First-principles data

crystal & symmetry & system & method & μe (AMSET, 300 K, second-best axis) [cm²/Vs] & relative contribution of polar optical phonons to electron scattering in the pure crystal at 300 K [%] & polar optical phonon scattering rate of electrons in the pure crystal at 300 K [per ps] & μe (n = 10¹⁹ cm⁻³, 300 K, AMSET) [cm²/Vs] & electrical conductivity σ calculated with AMSET for 10¹⁹ cm⁻³ electron doping at 300 K [S/cm] & maximum n-type power factor along the best axis at 300 K (AMSET) [μW/(cm K²)] \\
\hline
InS3Si & P-31m & temperature: 300, carriers: electrons, doping: 19 & DFT-r2SCAN & 158 & 99 & 46.6 & 182 & 291 & 5.4 \\
Ge15O48Sr16Zr & Fm-3m & temperature: 300, carriers: electrons, doping: 19 & DFT-r2SCAN & 269 & 95 & 25.7 & 222 & 355 & 3.4 \\
PSe & P21/c & temperature: 300, carriers: electrons, doping: 19 & DFT-r2SCAN & 26 & 90 & 24.3 & 15 & 24 & 27.7 \\
inverse spinel Zn2SnO4 & Imma & temperature: 300, carriers: electrons, doping: 19 & DFT-r2SCAN & 229 & 98 & 28.8 & 166 & 266 & 3.7 \\
cation-ordered orthorhombic zinc titanium nitride & - & temperature: 300, carriers: electrons, doping: 19 & DFT-r2SCAN & 83 & 91 & 17.9 & 45 & 73 & 14.3 \\
CdI2-type hafnium diselenide & - & temperature: 300, carriers: electrons, doping: 19 & DFT-r2SCAN & 40 & 97 & 110.0 & 47 & 75 & 60.8 \\